Calculated properties

Task: estimate the HSE06 on r2SCAN geometries result for sulfur-doped SiGe (F-43m) with a dopant concentration of 7.3×10²⁰ atoms/cm³ (3.12% of the germanium replaced) (ordered alloy host, periodically repeated neutral impurities of -43m point symmetry, r2SCAN lattice of the dopant-free host, spin-orbit coupling not included) (remark: not checked against measurements; another form is close in energy, and other methods may prefer it; its carriers are neither clearly free nor bound).
Answer: calculated occupied–unoccupied gap of the doped cell on the sampled k-grid 0.044 eV

Task: estimate the HSE06 on r2SCAN geometries result for GaN (P63mc) with Cl on 6.25% of the N sites (2.7×10²¹ cm⁻³) (periodic array of neutral dopants, at the undoped r2SCAN lattice, no spin-orbit coupling) (remark: not checked against measurements; the structure may be peculiar to so small a cell).
Answer: calculated occupied–unoccupied gap of the doped cell on the sampled k-grid 0.735 eV